First-principles data

Task: estimate the LAK on r²SCAN geometries result for an O atom (neighbours Zn at 2.00 Å (which has 4 O), In at 2.02 Å (5 O), In at 2.11 Å (6 O); 2.62 Å from the defect) at an O vacancy holding two H (charge 0; as two H on metals; the missing O was bonded to 2 In and 1 Ga; nearest metals Ga at 1.9 Å, In at 2.0 Å, In at 2.5 Å, Zn at 3.1 Å and Ga at 3.4 Å) in a-InGaZnO4 obtained at a quenching rate of 3 K ps⁻¹ (remark: such values missed their lab check; a learned potential made the glass).
Answer: quadrupole coupling C_Q of ¹⁷O 5.47 MHz and field-gradient asymmetry η 0.53

Task: estimate the transition-state theory on ωB97M-V result for the gas-phase reaction ScCl3 + H2O → ScCl2(OH) + HCl (remark: not checked against measurements; the saddle lies below the separated products; the reactants first form a complex; a lower saddle may have been missed; the barrier from the reactants' complex may be much higher).
Answer: log10 of the rate per molecule in s⁻¹ under 100 Pa of the co-reactant (200 °C) 5.0, log10 of the rate per molecule in s⁻¹ under 100 Pa of the co-reactant (300 °C) 5.5 and log10 of the rate per molecule in s⁻¹ under 100 Pa of the co-reactant (400 °C) 5.5

Q: What does r²SCAN give for an extra Mo atom in organosilicate glass (SiCOH) with CH2 as a quarter of its bridges (charge state 0, averaged over cells) (remark: the glass is a bond-switching model)?
A: The Bader charge of Mo (at the transition state of migration) is 0.91 e, the net spin moment (at the transition state of migration) is 2.7 μB, the distance from Mo to its nearest atom (at the transition state of migration) is 1.76 Å and the strain energy of the glass (at the transition state of migration) is 6.15 eV.

Q: What does PW6B95-D3(BJ)//ωB97X-D3(BJ) give for the product complex of the gas-phase ligand exchange Pt(CH2CHCH2)2 + Al(CH3)3 → Pt(CH2CHCH2)(CH3) + Al(CH2CHCH2)(CH3)2 (singlet) (remark: not checked against measurements)?
A: The enthalpy at 298 K relative to the separated reactants is -58.5 kJ/mol.